the gas-phase reaction SiH2Me2 + HF → SiHMe2F + H2 was studied in r2SCAN-D4//PBE0-D3(BJ), where its ΔH(298 K) of reaction equals -139.5 kJ mol⁻¹.
Within r2SCAN-D4//ωB97X-D3(BJ), the gas-phase conversion of MoO2I2 to MoO2(NH2NH)I via protonolysis by N2H4 with release of HI (remark: the same calculation in ωB97M-V missed its lab check on transition metals' reaction enthalpies) is found to have a molar reaction enthalpy ΔrH at T = 298 K of 14.5 kJ mol⁻¹.